[LDA] Mg-substituted polar orthorhombic Hf₀.₅Zr₀.₅O₂ with Mg on 6.25% of cation sites and 3.12% of the O sites vacant to compensate it, Hf₁₅Zr₁₅Mg₂O₆₂ SQS (one configuration), (001) film strained biaxially by 0%, collective polarization reversal, anions crossing the cation planes, Pbcm-mediated (remark: not checked against measurements): switching barrier = 159.6 meV per formula unit, energy of the reversed state relative to the start, with the dopants left in place = 18.8 meV per formula unit, spontaneous polarization (half the charge switched along c) = 69.5 μC/cm²
[GGA-PBEsol] polar orthorhombic Hf₀.₅Zr₀.₅O₂ (space group Pca2_1) with 9.38% of the cations replaced by Sc and 9.38% by V, zero external stress, single Hf₁₃Zr₁₃Sc₃V₃O₆₄ SQS cell, lowest-lying free (unconstrained) switching path found, 32-f.u. cell (remark: not checked against measurements): switching barrier = 15.4 meV per formula unit